compound & symmetry & case & method & remark & result \\
\hline
theta-Al$_{2}$O$_{3}$ & - & Hf$_\text{Al}$–Vac$_\text{Al}$, charge -1, spin 1/2, on the Al site with 4 O at a mean 1.77 Å and the Al site with 6 O at a mean 1.93 Å, about Cs symmetry, nucleus: Al with 6 O at 1.84 to 2.05 Å, 1.89 Å from the atom with the most spin, mean of 2 alike & r2SCAN on HSE06 geometries & the isotropic part lacks core polarization & isotropic hyperfine parameter a for ²⁷Al -24.8 MHz; axial part b of the aluminum-27 hyperfine interaction (A∥ = A$_{iso}$ + 2b) 1.02 MHz \\
amorphous phase of Ga$_{2}$O$_{3}$ & - & reaction Ga-O + NH3 → Ga-NH2 + H-O of one molecule with one Ga-O bond, at a typical 1.88 Å bond making Ga–O–Ga angles of 123° and 136°, target Ga bonded to 4 O, leaving O to 3 Ga & PBE0-D3(BJ) on r2SCAN+rVV10 geometries & the same calculation in r2SCAN+rVV10 missed its lab check on reaction energies; a learned potential made the glass; other bonds change too; the search is unsure in glasses with a metal; the attacked bond doesn't fully break & overall reaction energy from the free gas molecule and guest-free glass to the product (negative if downhill) 0.47 eV \\
Ti2AlC & P63/mmc & Sb on Al's site & optB86b-vdW on r2SCAN geometries & not checked against measurements & dissolution energy of Sb with elemental bulk Sb and Al as reference states -0.84 eV \\
InGaZnO$_{4}$ (amorphous) & - & O atom (bonded to 1 Ga and 3 Zn; 3.66 Å from the defect) at an O vacancy with one H 4.2 Å away (charge -1; as H on metal; the missing O was bonded to 2 In, 1 Ga and 1 Zn; the metals nearest to the vacant site are In at 1.6 Å, In at 2.0 Å, Zn at 2.2 Å, Ga at 3.3 Å and Ga at 3.4 Å) & LAK on r2SCAN geometries & such values missed their lab check; a learned potential made the glass; metals trap two of the electrons, and in HSE06 such forms are almost never as stable as charge +1 & ¹⁷O quadrupolar coupling constant C_Q -3.48 MHz \\
ordered Mg$_{0.5}$Zn$_{0.5}$O & No. 26 & C$_\text{Mg}$ center, ordered alloy, chemical potentials referenced to the elemental phases & r2SCAN with HSE06 band edges & not checked against measurements & ΔH$_{f}$ (E$_{F}$ = E$_{VBM}$ + E$_{g}$/2) 5.30 eV; ground-state defect charge for E$_{F}$ − E$_{V}$ = E$_{g}$/2 2 e \\
non-crystalline In–Ga–Zn oxide with [In]:[Ga]:[Zn] = 1:1:2 & - & O atom (neighbours Ga at 1.82 Å (which has 4 O), Zn at 1.93 Å (5 O), In at 2.21 Å (6 O)), quenched structure 6, no defects, broadening of 1 eV, energy axis shifted so the ZnO peak matches experiment & LAK with a full core hole on r2SCAN geometries & such values missed their lab check; a learned potential made the glass & oxygen K-edge photoabsorption onset (defined by σ reaching 0.25 Mb) 531.78 eV; absorption-weighted mean photon energy ⟨E⟩ at the O K edge from 528 to 548 eV 538.25 eV; energy of the 1st of 2 peaks in the oxygen K-edge X-ray absorption spectrum 533.7 eV; absorption peak position E$_{peak}$ at the O K edge (peak 2 of 2) 536.7 eV \\
isolated Mn adatom at the B-type step (triangular microfacet) on Hf(0001) & - & - & PBEsol & functionals disagree on its spin & adatom energy at the step bottom relative to the terrace -0.706 eV \\
reaction Cu(P(CH3)3)(Cp)* → Cu(Cp)* + P(CH3)3* on Cu(111) & - & - & r2SCAN+rVV10//rev-vdW-DF2 & the same calculation in rev-vdW-DF2 missed its lab check & barrier height from the adsorbed reactant to the transition state 0.43 eV; transition-state energy referenced to the vapour-phase reactant -1.73 eV \\
transition state of the gas-phase reaction MoH2Cp2 + Si(OCH3)(OSiH3)3 → MoH(CH3O)Cp2 + SiH(OSiH3)3 & - & singlet path; second reactant: a molecular model of a methoxy group; surface modeled: silica & ωB97X-D3(BJ) & - & length of the breaking Mo–H bond 2.27 Å; MBO of the breaking Mo–H bond 0.23; length of the breaking Si–O bond 1.71 Å; MBO of the breaking Si–O bond 0.84; r_Mo–O (forming bond) 2.56 Å; Mayer bond order of the forming Mo-O bond 0.17 \\
GaN(0001), with H on three in four of the top Ga atoms & - & recoil ejection of GaH from the surface, 9.915 eV of recoil energy imparted along the outward normal to the entire GaH moiety, attached via 3 Ga–N bonds with its Ga lying 1.55 Å beneath the topmost atom, 1.05 nm² simulation cell, 0 K, single run & r2SCAN molecular dynamics & - & normal kinetic energy of GaH at 10.3 fs 8.57 eV; normal kinetic energy of GaH at 22.3 fs 5.73 eV; normal kinetic energy of GaH at 35.8 fs 3.10 eV; normal kinetic energy of GaH at 58.3 fs 0.97 eV; normal kinetic energy of GaH at 97.3 fs 0.42 eV \\
monoclinic ZrO$_{2}$ & - & N$_\text{O}$–Nb$_\text{Zr}$, charge +1, spin 1/2, on the O site with 3 Zr at a mean 2.09 Å, about C1 symmetry, nucleus: O with 3 Zr at 2.03 to 2.18 Å, 2.81 Å from the atom with the most spin & r2SCAN on HSE06 geometries & this charge is never the stable one & ¹⁷O quadrupole coupling constant -0.80 MHz; spin-up minus spin-down electron count in the atom's Voronoi cell 0.033 electrons \\
an O vacancy with added 2 H near the interface of Al2O3 on Ge(001) & - & 0.4 Å into the amorphous Al2O3 from interface 1, the upper (001) face of Ge against Al2O3 & TASK & one site in one model; a metastable level in HSE06; the passivant doesn't stay bonded at the defect; includes a wider rearrangement of the stack; the same calculation in HSE06 missed its lab check & E(+1/0) − E$_{V}$, with E$_{V}$ of Ge 0.16 eV \\
reaction ScCp2Cl* → ScCp2* + Cl* on Al/Sc-terminated Al3Sc(111) precovered with 15.3 Al per nm² & - & in-plane cell area 2.03 nm² & r2SCAN+rVV10//rev-vdW-DF2 & the same calculation in rev-vdW-DF2 missed its lab check on clean surfaces' barriers; the surface itself rearranges; the layer rearranges into a higher form than its reference, and a lower one may exist; only an estimate, as no saddle converged; it binds differently on the clean surface & coverage-induced shift of the transition-state energy from its clean-surface value, both relative to the gas phase 0.40 eV \\
V- and N-doped o-ZrO$_{2}$ (Pca2₁), V on 6.25% of cation sites and N on 3.12% of anion sites & - & fully relaxed, one Zr$_{30}$V$_{2}$O$_{62}$N$_{2}$ special quasirandom structure (SQS), single-domain, x_1 along the long axis and x_3 along P, with P referenced to fluorite & LDA & not checked against measurements & C$_{44}$ 76 GPa; C$_{55}$ 67 GPa; C$_{66}$ 115 GPa \\
gaseous SiH3(hmds) & - & name: (bis(trimethylsilyl)amino)silane & binary-encounter-Bethe (BEB) theory on G0W0 levels//ωB97X-D3(BJ) & not checked against measurements & electron-impact TICS at 70 eV 32.6 Å²; electron-impact TICS at 100 eV 31.1 Å²; electron-impact TICS at 200 eV 23.9 Å²; electron-impact TICS at 500 eV 13.7 Å²; electron-impact TICS at 1000 eV 8.21 Å² \\
amorphous In-Ga-O with In:Ga = 2:1 & - & O atom (bonded to 1 In and 2 Ga; 2.76 Å from the defect) at an O vacancy holding one H (charge +1; as H on metal; the missing O was bonded to 2 In and 2 Ga; nearest metals Ga at 1.8 Å, In at 2.2 Å, Ga at 2.3 Å, In at 2.4 Å and Ga at 3.4 Å) & r²SCAN & not checked against measurements; a learned potential made the glass; the structure isn't a minimum in HSE06; without the cell's charged background, about 0.2 eV higher per unit of positive charge; with the core hole its sign may differ & O 1s XPS binding energy shift (initial-state approximation) referenced to the mean of all O sites in the defect-free film -0.30 eV; initial-state oxygen 1s core-electron binding energy minus that of the same atom without the defect -0.02 eV \\
amorphous phase of SrTiO$_{3}$ & - & reaction Sr-O + HCl → Sr-Cl + H-O of one molecule with one Sr-O bond, mean value for 3 representative bonds & rev-vdW-DF2 on r2SCAN+rVV10 geometries & the same calculation in r2SCAN+rVV10 missed its lab check on reaction energies; a learned potential made the glass; the search is unsure in glasses with a metal; at some sites the attacked bond doesn't fully break; at some sites it includes a lasting rearrangement of the glass & overall reaction energy from the free gas molecule and guest-free glass to the product (negative if downhill) -0.16 eV \\
aqueous [Pb(C2HO4)(H2O)2]⁺ & - & seesaw, singlet, ligand bound by 2 carboxyl O, protonated at carboxyl O; ligand, in any protonation state: oxalate & ωB97M-V/SMD//B3LYP-D4 with 12 explicit outer waters & - & summed IAO partial charge of the outer waters 0.22 e \\
single Zn adatom on the Ir(111) surface & - & - & RPBE & the same calculation in r2SCAN+rVV10 missed its lab check on barriers & hopping barrier along the easiest diffusion direction 0.104 eV \\
*MoO$_{2}$F$_{2}$ → *MoO$_{2}$F + *F on Mo(110) predosed with zinc to 14.3 atoms nm⁻² & - & in-plane cell area 1.12 nm² & rev-vdW-DF2 & - & molybdenum-fluorine distance in the activated complex (bond being broken) 3.14 Å; magnitude of the imaginary frequency at the transition state in the rigid-slab approximation 59 cm-1; net QTAIM charge on the adsorbate in the transition state -1.29 e; ZPE correction to E$_{a}$,fwd -0.04 eV \\
bilayer of BiTeI (I-Bi-Te from the bottom) on BiTeI (Te-Bi-I from the bottom) in AbC BcA stacking & - & stacking listed bottom to top, anions in uppercase & rev-vdW-DF2 & not checked against measurements & frequency of the shearing vibration between rigid layers 10.0 cm-1; interlayer breathing mode frequency in the rigid-layer approximation 20.9 cm-1 \\
non-crystalline HfO$_{2}$ carrying 6.7 fluorine atoms per nm² of surface & - & surface F atom (bonded to Hf; accepting an H bond from Br; 1.5 Å below the adsorbate-free surface's top heavy atom) beside intact adsorbed HBr, surface coverage 0.84 nm⁻² & HSE06 ΔSCF on r2SCAN+rVV10 geometries & its lab check passed, but had no case like this; one small patch, and a learned potential made the glass; the surface is metastable, as it has a lower form; at best metastable, as a reacted form is lower; a bond of the surface opens & F 1s core-level binding energy (CLBE, from the surface's pre-adsorption vacuum level, aligned to one measured peak) 691.40 eV \\
surface reaction Al(CH$_{3}$)$_{2}$Cl(a) → Al(CH$_{3}$)Cl(a) + CH$_{3}$(a) on Al-terminated Al$_{3}$Ta(110) with I preadsorbed at 5.7 atoms nm⁻² & - & in-plane cell area 1.4 nm² & optB88-vdW//rev-vdW-DF2 & the same calculation in rev-vdW-DF2 missed its lab check on clean surfaces' barriers; the surface itself rearranges; the saddle is mainly another motion than the bond's breaking; the clean surface's value is doubtful; it binds differently on the clean surface & coverage-induced shift of the transition-state energy from its clean-surface value, both relative to the gas phase 0.21 eV \\
the reaction N2* → 2 N* on Al/Co-terminated CoAl(110) precovered with 5.5 Al(CH3) per nm² & - & 0.91 nm² cell & RPBE//rev-vdW-DF2 & not checked against measurements & ΔE$_{rxn}$ (species adsorbed separately) 0.64 eV \\